Calculated properties

Tl4AsF in R-3m, ε = +3% along [11-20], all other strain components zero
functional: PBEsol
mean nearest-neighbour distance: 2.688 Å
minimum first-shell distance around Tl: 2.477 Å
longest Tl–neighbour distance in the first coordination sphere: 3.183 Å